Si, Pt on a lattice site next to a F interstitial, μ_tot(q = 0) = 1 μB, μ_tot(q = -1) = 0 μB, q = 0 in a metastable atomic configuration
functional: r2SCAN
mass-weighted displacement ΔQ between the charge states (0/-1): 1.69 amu^½ Å
largest displacement of an atom between the charge states (0/-1): 0.10 Å

InGaZnO4 [P2/m], W atom occupying an In lattice site next to an O self-interstitial, with an ordered cation distribution, In sublattice site surrounded by 6 O at 2.19 Å on average, net spin moment 0 μB when the charge is +3 and 1 μB when it is +2, in a metastable geometry when it is +2
functional: HSE06
remark: one charge is never the lowest (negative U)
mass-weighted displacement ΔQ between the charge states (+3/+2): 4.05 amu^½ Å
largest displacement of an atom between the charge states (+3/+2): 0.34 Å

3C-SiC, Pt atom occupying a Si lattice site, net magnetization 2 μB (q = 0), 3 μB (q = -1)
functional: HSE06
remark: the spin is unsure
mass-weighted displacement ΔQ between the charge states (0/-1): 0.75 amu^½ Å
largest displacement of an atom between the charge states (0/-1): 0.06 Å

interstitial O near the a-ZrO2/a-Al2O3 interface, a-ZrO2, 4.3 Å from interface 1, bonding 1 O + 2 Zr (charge +2) / 3 Zr (charge -2)
functional: HSE06
remark: one site in one model; its depth differs with its charge; this method missed its lab check; includes rebonding
mass-weighted displacement ΔQ between the charge states (0/-2): 18.2 amu^½ Å

interstitial H close to the a-SiO2/(010)-oriented β-Ga2O3 interface, 0.0 Å into the β-Ga2O3 from interface 2, bonded to 1 O at charge +1, bonded to 1 Ga at charge -1
functional: HSE06
remark: one site in one model; one charge is only metastable; this method missed its lab check; includes rebonding
mass-weighted displacement ΔQ between the charge states (+1/-1): 7.9 amu^½ Å

ordered Hf0.5Zr0.5O2 [Pc], Al atom occupying a Zr lattice site, net magnetization 2 μB (q = +1), 1 μB (q = 0)
functional: HISS
remark: the same atoms are lower as another defect
mass-weighted displacement ΔQ between the charge states (+1/0): 3.35 amu^½ Å
largest displacement of an atom between the charge states (+1/0): 0.18 Å

monoclinic HfO2 [P21/c], Si atom occupying a Hf lattice site next to a W atom occupying a Hf lattice site, μ_tot(q = 0) = 2 μB, μ_tot(q = -1) = 1 μB, q = -1 in a metastable atomic configuration
functional: DD-r²SCAN
mass-weighted displacement ΔQ between the charge states (0/-1): 3.61 amu^½ Å
largest displacement of an atom between the charge states (0/-1): 0.19 Å

an O vacancy near the interface of SiO2 on Ge(001), 5.3 Å into the amorphous SiO2 from interface 2, at a site bonded to 2 Si
functional: HSE06
remark: one site in one model; one charge is only metastable; this method missed its lab check
mass-weighted displacement ΔQ between the charge states (+2/+1): 3.9 amu^½ Å

Ge, Al on a lattice site next to In on a lattice site, net magnetization 0 μB (q = 0), 1 μB (q = -1)
functional: HSE06
remark: the pair isn't bound at some charges
mass-weighted displacement ΔQ between the charge states (0/-1): 1.93 amu^½ Å
largest displacement of an atom between the charge states (0/-1): 0.12 Å

GaN, Ca atom occupying a Ga lattice site next to a P atom occupying a N lattice site, net magnetization 1 μB (q = 0), 0 μB (q = -1)
functional: r2SCAN
remark: the pair isn't bound at some charges
mass-weighted displacement ΔQ between the charge states (0/-1): 2.03 amu^½ Å
largest displacement of an atom between the charge states (0/-1): 0.17 Å

m-ZrO2, Ni atom occupying a Zr lattice site, μ_tot(q = +2) = 2 μB, μ_tot(q = +1) = 1 μB, q = +2 in a metastable atomic configuration
functional: HSE06
remark: the same atoms are lower as another defect
mass-weighted displacement ΔQ between the charge states (+2/+1): 2.56 amu^½ Å
largest displacement of an atom between the charge states (+2/+1): 0.16 Å

one Si atom replacing C in the vicinity of the SiO2/4H-SiC(11-20) interface, distance to interface 1: 0.5 Å, within 4H-SiC, site coordination: 4 Si
functional: HSE06
remark: one site in one model; this method missed its lab check; includes rebonding
mass-weighted displacement ΔQ between the charge states (+2/0): 6.6 amu^½ Å

cubic diamond (C), Ir on a lattice site, net magnetization 0 μB (q = +1), 1 μB (q = 0)
functional: HISS
mass-weighted displacement ΔQ between the charge states (+1/0): 1.80 amu^½ Å
largest displacement of an atom between the charge states (+1/0): 0.13 Å

beta-Ga2O3 [C2/m], S atom occupying an O lattice site next to an O-site vacancy, 3-fold Ga-coordinated O site (mean distance 1.91 Å) and 3-fold Ga-coordinated O site (mean distance 1.91 Å), total magnetic moment 0 μB for q = +2 and 1 μB for q = +1, metastable configuration for q = +2
functional: HISS
remark: one charge is never the lowest (negative U)
mass-weighted displacement ΔQ between the charge states (+2/+1): 6.56 amu^½ Å
largest displacement of an atom between the charge states (+2/+1): 0.71 Å

ceria (CeO2) [Fm-3m], O-site vacancy, net magnetization 1 μB (q = +1), 2 μB (q = 0)
functional: HISS
mass-weighted displacement ΔQ between the charge states (+1/0): 1.43 amu^½ Å
largest displacement of an atom between the charge states (+1/0): 0.12 Å

GaAs, Zn atom occupying a Ga lattice site next to an As-site vacancy, μ_tot(q = +1) = 1 μB, μ_tot(q = 0) = 0 μB, q = 0 in a metastable atomic configuration
functional: DD-r²SCAN
remark: one charge is never the lowest (negative U)
mass-weighted displacement ΔQ between the charge states (+1/0): 9.32 amu^½ Å
largest displacement of an atom between the charge states (+1/0): 0.85 Å